Relaxed structures from a DFT study of NiCp(NO) adsorbed on Ni-terminated δ-Ni2Si(100) (axes b < a < c) precovered with 22.9 Ni per nm²

They can include metastable forms and reference structures, such as a clean host or a free molecule. Learned potentials proposed many of the starting structures, and made any amorphous part.

A slab (C5H5NNi73OSi24, net moment 6.5 μB), relaxed in rev-vdW-DF2 with the first 32 atoms held:
109
Lattice="10.2355 0 0 -0.551 10.2207 0 0 0 25" pbc="T T F"
Ni 0.311 1.679 6
Ni 7.85 4.234 6
Ni 5.154 6.789 6
Ni 2.457 9.344 6
Ni 4.737 0.949 6.646
Ni 2.041 3.504 6.646
Ni 9.58 6.059 6.646
Ni 6.883 8.614 6.646
Si 9.008 0.055 6.872
Si 6.311 2.61 6.872
Si 3.615 5.165 6.872
Si 0.918 7.72 6.872
Si 2.542 1.332 7.232
Si -0.155 3.887 7.232
Si 7.384 6.443 7.232
Si 4.687 8.998 7.232
Ni 8.507 2.226 7.459
Ni 5.81 4.782 7.459
Ni 3.114 7.337 7.459
Ni 0.417 9.892 7.459
Ni 6.777 0.401 8.104
Ni 4.081 2.956 8.104
Ni 1.384 5.511 8.104
Ni 8.923 8.067 8.104
Ni 0.762 2.154 8.508
Ni 8.3 4.709 8.508
Ni 5.604 7.264 8.508
Ni 2.907 9.819 8.508
Ni 9.268 0.329 9.154
Ni 6.571 2.884 9.154
Ni 3.874 5.439 9.154
Ni 1.178 7.994 9.154
Si 2.28 3.758 9.345
Si 9.825 6.314 9.348
Si 4.984 1.214 9.361
Si 7.135 8.879 9.374
Si 6.069 5.066 9.713
Si 3.384 7.613 9.719
Si 8.746 2.504 9.762
Si 0.687 10.153 9.753
Ni 2.794 1.588 10.03
Ni 0.076 4.143 10.036
Ni 7.633 6.706 10.014
Ni 4.941 9.266 10.006
Ni 1.825 6.011 10.53
Ni 9.381 8.52 10.544
Ni 7.193 0.887 10.567
Ni 4.578 3.421 10.557
Ni 0.347 1.702 10.956
Ni 7.788 4.277 11.013
Ni 5.161 6.795 10.995
Ni 2.509 9.314 11.003
Ni 4.724 0.967 11.64
Ni 2.014 3.488 11.599
Ni 9.578 6.03 11.618
Ni 6.864 8.594 11.663
Si 8.991 0.033 11.836
Si 3.622 5.176 11.79
Si 0.936 7.709 11.942
Si 6.303 2.638 12.045
Ni 8.549 2.249 12.271
Ni 0.438 9.918 12.296
Si 7.435 6.467 12.39
Si 4.712 9.057 12.36
Si 2.577 1.384 12.459
Si -0.108 3.938 12.496
Ni 3.16 7.357 12.541
Ni 5.807 4.837 12.582
Ni 4.12 3.076 12.945
Ni 1.484 5.591 12.911
Ni 6.859 0.531 13.019
Ni 9.046 8.13 12.979
Ni 0.529 1.911 13.475
Ni 8.094 4.449 13.528
Ni 5.435 7.097 13.492
Ni 2.672 9.626 13.52
Ni 9.198 0.211 14.044
Ni 3.734 5.338 14.004
Ni 2.086 3.608 14.149
Ni 4.822 1.186 14.244
Ni 9.771 6.137 14.21
Ni 1.175 7.811 14.197
Ni 6.358 2.915 14.306
Ni 7.055 8.758 14.306
Ni 4.744 9.222 14.608
Ni 8.548 2.323 14.73
Ni 7.585 6.506 14.669
Ni 2.616 1.468 14.782
Ni -0.086 3.947 14.824
Ni 0.571 9.98 14.757
Ni 5.796 5.157 15.227
Ni 3.392 7.413 15.179
Ni 4.181 3.316 15.321
Ni 1.667 5.68 15.294
Ni 6.982 0.589 15.434
Ni 9.241 8.258 15.391
Ni 5.809 7.597 15.96
N 6.939 9.14 16.148
C 4.199 4.779 16.73
C 3.103 5.799 16.712
O 8.098 8.95 16.736
H 3.945 3.749 17.128
H 2.085 5.477 17.096
C 5.392 5.443 17.244
C 3.666 7.047 17.208
C 5.053 6.814 17.59
H 3.064 7.851 17.637
H 6.231 4.911 17.698
H 5.56 7.376 18.38

A slab (C5H5NNi73OSi24, net moment 8 μB), relaxed in rev-vdW-DF2 with the first 32 atoms held:
109
Lattice="10.2355 0 0 -0.551 10.2207 0 0 0 25" pbc="T T F"
Ni 0.311 1.679 6
Ni 7.85 4.234 6
Ni 5.154 6.789 6
Ni 2.457 9.344 6
Ni 4.737 0.949 6.646
Ni 2.041 3.504 6.646
Ni 9.58 6.059 6.646
Ni 6.883 8.614 6.646
Si 9.008 0.055 6.872
Si 6.311 2.61 6.872
Si 3.615 5.165 6.872
Si 0.918 7.72 6.872
Si 2.542 1.332 7.232
Si -0.155 3.887 7.232
Si 7.384 6.443 7.232
Si 4.687 8.998 7.232
Ni 8.507 2.226 7.459
Ni 5.81 4.782 7.459
Ni 3.114 7.337 7.459
Ni 0.417 9.892 7.459
Ni 6.777 0.401 8.104
Ni 4.081 2.956 8.104
Ni 1.384 5.511 8.104
Ni 8.923 8.067 8.104
Ni 0.762 2.154 8.508
Ni 8.3 4.709 8.508
Ni 5.604 7.264 8.508
Ni 2.907 9.819 8.508
Ni 9.268 0.329 9.154
Ni 6.571 2.884 9.154
Ni 3.874 5.439 9.154
Ni 1.178 7.994 9.154
Si 4.98 1.208 9.358
Si 2.286 3.76 9.361
Si 9.81 6.32 9.375
Si 7.132 8.859 9.368
Si 8.768 2.5 9.723
Si 3.369 7.61 9.734
Si 0.682 10.172 9.748
Si 6.073 5.054 9.755
Ni 2.792 1.596 10.036
Ni 0.093 4.157 10.014
Ni 4.944 9.262 10.006
Ni 7.614 6.685 10.072
Ni 7.209 0.893 10.548
Ni 9.369 8.529 10.516
Ni 4.549 3.419 10.557
Ni 1.825 5.976 10.554
Ni 0.324 1.74 10.975
Ni 7.882 4.214 10.981
Ni 5.158 6.828 10.976
Ni 2.515 9.371 10.981
Ni 4.748 0.963 11.645
Ni 2.045 3.503 11.644
Ni 6.88 8.572 11.647
Ni 9.517 6.049 11.655
Si 9.01 0.06 11.796
Si 3.63 5.167 11.829
Si 0.914 7.723 11.841
Si 6.333 2.632 11.933
Ni 0.477 9.961 12.292
Ni 8.551 2.234 12.415
Si -0.111 3.928 12.409
Ni 5.879 4.872 12.375
Ni 3.113 7.349 12.352
Si 4.721 9.043 12.382
Si 2.629 1.416 12.455
Si 7.488 6.576 12.73
Ni 9.089 8.223 12.918
Ni 6.879 0.467 12.956
Ni 4.218 3.091 12.993
Ni 1.387 5.605 12.976
Ni 0.622 1.995 13.485
Ni 8.139 4.528 13.458
Ni 5.408 7.101 13.489
Ni 2.75 9.659 13.495
Ni 9.22 0.223 14.035
Ni 3.765 5.403 14.039
Ni 1.083 7.938 14.103
Ni 6.568 2.827 14.158
Ni 7.11 8.687 14.23
Ni 4.953 1.152 14.314
Ni 2.219 3.712 14.264
Ni 9.6 6.291 14.297
Ni 2.762 1.557 14.749
Ni 4.908 9.188 14.68
Ni 3.294 7.593 14.78
Ni 0.639 10.138 14.767
Ni 8.806 2.313 14.937
Ni 0.068 4.137 14.869
Ni 5.95 5.074 14.879
Ni 7.131 0.638 15.253
Ni 4.407 3.318 15.335
Ni 1.681 5.898 15.259
Ni 9.255 8.457 15.288
Ni 7.551 6.703 15.37
Ni 8.101 4.399 15.89
N 9.513 3.27 16.32
H 4.631 6.559 16.631
C 5.514 5.922 16.711
C 5.47 4.469 16.808
H 4.514 3.946 17.106
C 6.795 6.399 17.211
O 9.983 2.943 17.396
C 6.752 4.062 17.413
H 6.927 7.398 17.635
C 7.528 5.227 17.679
H 6.937 3.069 17.822
H 8.413 5.265 18.314

A slab (C5H5NNi73OSi24, net moment 7.9 μB), relaxed in rev-vdW-DF2 with the first 32 atoms held:
109
Lattice="10.2355 0 0 -0.551 10.2207 0 0 0 25" pbc="T T F"
Ni 0.311 1.679 6
Ni 7.85 4.234 6
Ni 5.154 6.789 6
Ni 2.457 9.344 6
Ni 4.737 0.949 6.646
Ni 2.041 3.504 6.646
Ni 9.58 6.059 6.646
Ni 6.883 8.614 6.646
Si 9.008 0.055 6.872
Si 6.311 2.61 6.872
Si 3.615 5.165 6.872
Si 0.918 7.72 6.872
Si 2.542 1.332 7.232
Si -0.155 3.887 7.232
Si 7.384 6.443 7.232
Si 4.687 8.998 7.232
Ni 8.507 2.226 7.459
Ni 5.81 4.782 7.459
Ni 3.114 7.337 7.459
Ni 0.417 9.892 7.459
Ni 6.777 0.401 8.104
Ni 4.081 2.956 8.104
Ni 1.384 5.511 8.104
Ni 8.923 8.067 8.104
Ni 0.762 2.154 8.508
Ni 8.3 4.709 8.508
Ni 5.604 7.264 8.508
Ni 2.907 9.819 8.508
Ni 9.268 0.329 9.154
Ni 6.571 2.884 9.154
Ni 3.874 5.439 9.154
Ni 1.178 7.994 9.154
Si 4.986 1.203 9.36
Si 2.277 3.765 9.358
Si 9.823 6.31 9.36
Si 7.125 8.873 9.364
Si 6.07 5.056 9.737
Si 0.678 10.169 9.708
Si 8.77 2.495 9.753
Si 3.372 7.615 9.752
Ni 2.792 1.599 10.006
Ni 7.638 6.71 10.017
Ni 4.93 9.255 10.038
Ni 0.079 4.137 10.051
Ni 7.24 0.858 10.546
Ni 4.524 3.426 10.542
Ni 1.822 5.976 10.524
Ni 9.364 8.568 10.564
Ni 0.345 1.642 10.991
Ni 7.867 4.272 10.984
Ni 5.201 6.813 10.984
Ni 2.436 9.402 10.991
Ni 4.73 0.928 11.639
Ni 1.996 3.486 11.634
Ni 9.568 6.052 11.639
Ni 6.89 8.617 11.649
Si 6.319 2.609 11.826
Si 3.609 5.157 11.845
Si 0.912 7.74 11.817
Si 9.031 0.064 11.929
Ni 3.155 7.382 12.293
Si 2.571 1.362 12.387
Ni 8.553 2.29 12.355
Ni 5.822 4.798 12.36
Si 7.424 6.486 12.41
Si -0.095 3.989 12.545
Si 4.762 9.058 12.461
Ni 0.452 9.9 12.545
Ni 4.132 3.032 12.942
Ni 1.505 5.631 12.921
Ni 6.889 0.53 12.959
Ni 9.013 8.146 13.007
Ni 0.583 1.997 13.47
Ni 8.11 4.523 13.505
Ni 5.439 7.081 13.502
Ni 2.759 9.626 13.503
Ni 1.1 7.864 14.038
Ni 9.25 0.262 14.147
Ni 6.433 2.818 14.064
Ni 3.816 5.357 14.095
Ni 2.163 3.706 14.246
Ni 9.771 6.152 14.248
Ni 4.88 1.116 14.294
Ni 7.055 8.819 14.284
Ni 2.676 1.533 14.697
Ni 7.589 6.645 14.704
Ni 6.012 4.997 14.819
Ni 3.305 7.53 14.753
Ni 4.855 9.167 14.77
Ni 8.554 2.475 14.896
Ni 0.037 4.055 15.073
Ni 0.827 9.906 15.099
Ni 7.031 0.701 15.275
Ni 4.349 3.279 15.255
Ni 1.714 5.832 15.256
Ni 9.225 8.397 15.387
Ni 0.313 1.628 15.898
N 9.449 3.066 16.381
C 1.175 9.39 17.001
C 0.059 8.447 17.114
H 2.22 9.094 17.118
H 0.187 7.377 17.291
C 1.223 0.485 17.387
C 9.11 9.202 17.367
O 9.077 3.443 17.482
C 10.042 0.382 17.562
H 8.165 8.797 17.729
H 1.866 1.274 17.783
H 9.421 1.086 18.116

A slab (C5H5NNi73OSi24, net moment 7.3 μB), relaxed in rev-vdW-DF2 with the first 32 atoms held:
109
Lattice="10.2355 0 0 -0.551 10.2207 0 0 0 25" pbc="T T F"
Ni 0.311 1.679 6
Ni 7.85 4.234 6
Ni 5.154 6.789 6
Ni 2.457 9.344 6
Ni 4.737 0.949 6.646
Ni 2.041 3.504 6.646
Ni 9.58 6.059 6.646
Ni 6.883 8.614 6.646
Si 9.008 0.055 6.872
Si 6.311 2.61 6.872
Si 3.615 5.165 6.872
Si 0.918 7.72 6.872
Si 2.542 1.332 7.232
Si -0.155 3.887 7.232
Si 7.384 6.443 7.232
Si 4.687 8.998 7.232
Ni 8.507 2.226 7.459
Ni 5.81 4.782 7.459
Ni 3.114 7.337 7.459
Ni 0.417 9.892 7.459
Ni 6.777 0.401 8.104
Ni 4.081 2.956 8.104
Ni 1.384 5.511 8.104
Ni 8.923 8.067 8.104
Ni 0.762 2.154 8.508
Ni 8.3 4.709 8.508
Ni 5.604 7.264 8.508
Ni 2.907 9.819 8.508
Ni 9.268 0.329 9.154
Ni 6.571 2.884 9.154
Ni 3.874 5.439 9.154
Ni 1.178 7.994 9.154
Si 2.281 3.756 9.343
Si 4.984 1.204 9.353
Si 9.818 6.311 9.377
Si 7.121 8.871 9.353
Si 8.77 2.496 9.749
Si 6.069 5.059 9.742
Si 3.372 7.615 9.742
Si 0.68 10.164 9.727
Ni 2.792 1.591 10.017
Ni 0.089 4.139 10.031
Ni 7.629 6.705 10.026
Ni 4.932 9.259 10.031
Ni 7.234 0.866 10.535
Ni 4.527 3.428 10.535
Ni 1.835 5.959 10.533
Ni 9.342 8.556 10.553
Ni 0.354 1.667 10.994
Ni 7.877 4.272 10.983
Ni 5.173 6.827 10.99
Ni 2.477 9.385 10.998
Ni 4.732 0.942 11.633
Ni 2.036 3.489 11.623
Ni 6.88 8.616 11.638
Ni 9.563 6.048 11.669
Si 0.919 7.724 11.711
Si 6.319 2.619 11.839
Si 3.614 5.176 11.832
Si 9.025 0.054 11.893
Ni 8.548 2.271 12.322
Ni 5.843 4.819 12.35
Si 2.591 1.379 12.427
Si -0.09 3.932 12.439
Si 7.418 6.511 12.429
Ni 3.136 7.374 12.396
Si 4.741 9.061 12.452
Ni 0.454 9.906 12.463
Ni 6.882 0.529 12.931
Ni 4.185 3.055 12.933
Ni 1.462 5.606 12.968
Ni 9.023 8.148 13.019
Ni 0.595 1.954 13.512
Ni 8.163 4.574 13.508
Ni 5.407 7.097 13.517
Ni 2.752 9.645 13.532
Ni 1.112 7.937 13.89
Ni 3.817 5.354 14.046
Ni 9.229 0.24 14.111
Ni 6.509 2.846 14.09
Ni 2.224 3.639 14.219
Ni 7.009 8.817 14.228
Ni 4.917 1.141 14.27
Ni 9.804 6.292 14.473
Ni 2.72 1.485 14.739
Ni 0.043 4.07 14.728
Ni 7.563 6.662 14.72
Ni 8.698 2.442 14.757
Ni 6.012 5.008 14.804
Ni 4.836 9.188 14.77
Ni 3.277 7.519 14.961
Ni 0.627 10.038 15.053
Ni 7.069 0.742 15.243
Ni 4.382 3.284 15.255
Ni 1.761 5.694 15.364
Ni 9.092 8.427 15.467
Ni 1.129 7.851 16.229
N 2.622 6.828 16.56
H 8.796 0.28 16.925
C 0.806 0.118 17.013
C 9.111 9.839 17.011
H 1.027 1.185 17.121
O 3.239 6.58 17.584
C 9.093 8.519 17.556
C 1.057 9.304 17.674
H 8.202 7.974 17.869
C 0.209 8.202 17.999
H 2.066 9.466 18.054
H 0.459 7.376 18.665

A slab (C5H5NNi73OSi24, net moment 8.1 μB), relaxed in rev-vdW-DF2 with the first 32 atoms held:
109
Lattice="10.2355 0 0 -0.551 10.2207 0 0 0 25" pbc="T T F"
Ni 0.311 1.679 6
Ni 7.85 4.234 6
Ni 5.154 6.789 6
Ni 2.457 9.344 6
Ni 4.737 0.949 6.646
Ni 2.041 3.504 6.646
Ni 9.58 6.059 6.646
Ni 6.883 8.614 6.646
Si 9.008 0.055 6.872
Si 6.311 2.61 6.872
Si 3.615 5.165 6.872
Si 0.918 7.72 6.872
Si 2.542 1.332 7.232
Si -0.155 3.887 7.232
Si 7.384 6.443 7.232
Si 4.687 8.998 7.232
Ni 8.507 2.226 7.459
Ni 5.81 4.782 7.459
Ni 3.114 7.337 7.459
Ni 0.417 9.892 7.459
Ni 6.777 0.401 8.104
Ni 4.081 2.956 8.104
Ni 1.384 5.511 8.104
Ni 8.923 8.067 8.104
Ni 0.762 2.154 8.508
Ni 8.3 4.709 8.508
Ni 5.604 7.264 8.508
Ni 2.907 9.819 8.508
Ni 9.268 0.329 9.154
Ni 6.571 2.884 9.154
Ni 3.874 5.439 9.154
Ni 1.178 7.994 9.154
Si 4.987 1.203 9.371
Si 2.28 3.762 9.36
Si 9.822 6.311 9.354
Si 7.125 8.872 9.372
Si 6.067 5.054 9.739
Si 0.675 10.168 9.727
Si 8.764 2.497 9.754
Si 3.378 7.611 9.751
Ni 2.794 1.6 10.013
Ni 0.084 4.141 10.042
Ni 7.632 6.705 10.021
Ni 4.936 9.253 10.044
Ni 1.828 5.981 10.525
Ni 9.364 8.544 10.548
Ni 7.221 0.87 10.552
Ni 4.532 3.423 10.557
Ni 0.361 1.685 10.977
Ni 7.86 4.275 10.977
Ni 5.201 6.813 10.985
Ni 2.463 9.389 10.96
Ni 4.728 0.922 11.649
Ni 2.021 3.504 11.638
Ni 9.576 6.055 11.628
Ni 6.889 8.602 11.661
Si 0.924 7.736 11.827
Si 9.026 0.062 11.868
Si 6.313 2.606 11.894
Si 3.621 5.172 11.852
Ni 8.558 2.275 12.299
Ni 3.17 7.397 12.311
Si 2.577 1.394 12.426
Ni 5.827 4.803 12.365
Si 7.444 6.488 12.441
Ni 0.449 9.926 12.41
Si -0.081 3.979 12.495
Si 4.781 9.063 12.492
Ni 6.895 0.515 12.974
Ni 4.155 3.014 12.969
Ni 1.537 5.66 12.954
Ni 9.027 8.183 13.004
Ni 2.763 9.661 13.436
Ni 0.578 1.963 13.494
Ni 8.103 4.489 13.493
Ni 5.429 7.074 13.519
Ni 1.112 7.955 14.037
Ni 9.16 0.205 14.111
Ni 3.802 5.325 14.095
Ni 6.484 2.8 14.151
Ni 2.182 3.68 14.236
Ni 9.749 6.182 14.156
Ni 4.908 1.099 14.307
Ni 7.033 8.769 14.332
Ni 7.576 6.607 14.736
Ni 8.682 2.384 14.766
Ni -0.004 4.033 14.793
Ni 6.007 4.988 14.815
Ni 3.291 7.459 14.773
Ni 4.827 9.147 14.832
Ni 2.732 1.563 14.903
Ni 0.476 10.146 14.946
Ni 7.072 0.689 15.305
Ni 4.385 3.3 15.28
Ni 1.597 5.851 15.338
Ni 9.334 8.199 15.417
Ni 2.505 9.395 15.86
N 2.011 0.672 16.321
C 0.603 6.076 17.118
C 1.86 6.754 17.183
C 9.772 7.092 17.156
C 1.617 8.204 17.234
C 0.145 8.371 17.249
O 1.701 1.099 17.422
H 0.428 5.048 17.448
H 2.793 6.312 17.539
H 8.758 6.85 17.484
H -0.331 9.267 17.653
H 2.205 8.786 17.97
